When a neutral Sb-on-Bi antisite (site 1 of 2) in GeBiSbTe4 in P2 (28-atom cell) is calculated with PBEsol, the N(E) within ~0.4 eV of EF is 0.316 states/eV per atom.

When a tetragonal holmium nickel borocarbide(100) slab in I4/mmm (film 5.2 angstroms in thickness) is calculated with SevenNet-0 (machine-learned potential), the surface energy σ is 1.7 J m⁻².

We ran r2SCAN+SOC on Hf2Ta3VC6 in C2/m (remark: doubtful: it includes the strain energy of another functional's geometry) and found that its enthalpy of formation is -0.8 eV atom⁻¹.

We ran SCAN+rVV10 on a tetragonal MgHfIr2(110) slab in P4/mmm (film 4.5 angstroms in thickness) and found that its theoretical Eg is 0.0 eV.

When a slab cut parallel to the (101) plane of BaCo2N2 (~8 Å thick, indexed on the ordered crystal's axes, outermost Co replaced by Zn) is calculated with r2SCAN (remark: doubtful), the net spin moment is 0.0 Bohr magnetons per atom.

When a Vac_Y[0] center in tetragonal Y3Fe4Ga4 in I-42m (33-atom host supercell) is calculated with HSE06 (remark: doubtful: the cells may differ in a second way, such as a distortion that only some of them made, so their differences needn't come from the stated change), the total magnetic moment per cell is 30.7 μB and the highest spin magnetic moment among all atomic sites is 2.947 μB.

When orthorhombic La2TiZnBiAsO2 in I2_12_12_1 is calculated with HSEsol, the theoretical Eg is 0.0 eV.

We ran r2SCAN on a Vac_Sn[0] center (site 2 of 2) in tetragonal MoPd12Sn3 in P4/mmm (32-atom simulation cell, with respect to the elemental phases) and found that its defect formation enthalpy ΔHf is 2.7 eV.

When monoclinic ordered Bi2S1.5Te1.5 in Cm is calculated with rev-vdW-DF2, the V/N is 30 Å3/atom.

When the (001) surface of Cs5AuBr4 in I4/mmm (18.0 Å film) is calculated with AM05 (remark: doubtful: it includes the strain energy of another functional's geometry), the surface energy σ is 0.1 J m⁻².

We ran PET-OMat-S (machine-learned potential) on orthorhombic TaNb2Si6 in C222 and found that its V/N is 15 Å3/atom.

When a Ti_Ta center in CrB-type tantalum monoboride (site fraction 1/14) is calculated with r2SCAN, the energy of substitution is -0.4 eV.

We ran r2SCAN on a cubic VCo3(311) slab in Pm-3m (film 4.2 angstroms in thickness) (remark: doubtful: this method may have relaxed the cell to another structure than the given one) and found that its net spin moment is 0.6 Bohr magnetons per atom.

We ran SevenNet-l3i5 (machine-learned potential) on tetragonal Ca2TaNb3Ru6 in I4mm and found that its polycrystalline transverse sound velocity is 2.153 km/s and its Debye temperature from elastic constants is 278.4 K.

When tetragonal CsKTeCl4I2 in I-4m2 is calculated with TASK, the median photon energy hν for optical transitions is 5.505 eV.

When a slab cut parallel to the (110) plane of Sr2Sn2Bi (~9 Å thick, indexed on the ordered crystal's axes, outermost Sn replaced by Cd) is calculated with TM (remark: doubtful), the N(E) within ~0.2 eV of EF is 0.606 states/eV per atom.